Calculated properties

crystal  symmetry  case  method  remark  E_f [eV]
orthorhombic In3AlPSb3  Pmm2  Sb_In^{0} center (site 3 of 3), 32-atom cell, chemical potentials of the pure elements  r²SCAN+rVV10  doubtful: it includes the strain energy of another functional's geometry  1.87
orthorhombic VCu5Al2  Pmmm  Al_Cu^{0} center (next to 4 Al, 2 Cu and 2 V), 32-atom cell, chemical potentials of the pure elements  r2SCAN  -  0.21
RhCo5Pt2  I4/mmm  neutral Pt vacancy, 32-atom cell, from the pure elements  r2SCAN  doubtful: it includes the strain energy of another functional's geometry  1.81
monoclinic AlB3N3As  Pm  V_N^{0} center (site 1 of 3), 32-atom cell, chemical potentials of the pure elements  r²SCAN+rVV10  -  3.16